Crystal  System  Functional  Remark  Result
polar Pca2₁ phase of HfO2 with 6.25 cat.% Er and compensating vacancies on 1.56% of O sites  ε_xx = ε_yy = +2% referred to the polar phase's (111) plane, this phase's own lowest-energy orientation, one SQS realization, Hf30Er2O63  r2SCAN  not checked against measurements  energy relative to the polar o-phase (Pca2_1) film 0.0 meV per formula unit
a-InGaZnO (In:Ga:Zn = 4:2:3)  In atom (bonded to 5 O; 3.83 Å from the defect) at interstitial H (charge -1; as a hydroxyl; nearest metals Zn at 2.4 Å, In at 2.7 Å, In at 2.8 Å, In at 2.8 Å and Ga at 3.4 Å)  LAK on r2SCAN geometries  such values missed their lab check, which had only other elements; a learned potential made the glass; it may ionize in a larger cell; metals trap two of the electrons, and in HSE06 such forms are almost never as stable as charge +1; includes a lasting rearrangement of the glass  C_Q(¹¹⁵In) 167 MHz